We ran r²SCAN+rVV10 on a slab model of the orthorhombic Pca21 HfO2 (011) surface (free-standing, 8 cation layers) (polar axis c, with 1 × (NH2⁻ added on the positive face and H⁺ added on the negative face) per 37 Å² cell) (remark: not checked against measurements) and found that its surface stress f_xx (x along the 5.22 Å cell edge, tensile > 0) is -0.29 N/m, its surface stress component perpendicular to the 5.22 Å axis (positive in tension) is 4.16 N/m and its unsigned shear surface stress along the cell's 5.22 Å side is 0.08 N/m.